Calculated properties

Q: What does r2SCAN+rVV10 give for C2H9N4O4P in Cc?
A: The average partial charge on carbon by Bader partitioning is 1.94 e, the average partial charge on hydrogen by Bader partitioning is 0.41 e, the average partial charge on phosphorus by Bader partitioning is 3.66 e, the average partial charge on oxygen by Bader partitioning is -1.46 e and the average partial charge on nitrogen by Bader partitioning is -1.34 e.

Q: What does DFT-r2SCAN give for AlEu3Na3P4 in P63mc?
A: The average partial charge on sodium by Bader partitioning is 0.81 e, the average partial charge on europium by Bader partitioning is 1.32 e, the average partial charge on aluminum by Bader partitioning is 2.06 e and the average partial charge on phosphorus by Bader partitioning is -2.11 e.

Task: estimate the r2SCAN+rVV10 result for C4H10CuIN2 in C2/m.
Answer: average partial charge on nitrogen by Bader partitioning -1.09 e, average partial charge on hydrogen by Bader partitioning 0.10 e, average partial charge on copper by Bader partitioning 0.48 e, average partial charge on carbon by Bader partitioning 0.32 e and average partial charge on iodine by Bader partitioning -0.55 e

Q: What does DFT-r2SCAN give for GdCd4O10B3 in Cm?
A: The average partial charge on gadolinium by Bader partitioning is 2.20 e, the average partial charge on cadmium by Bader partitioning is 1.37 e, the average partial charge on boron by Bader partitioning is 2.40 e and the average partial charge on oxygen by Bader partitioning is -1.49 e.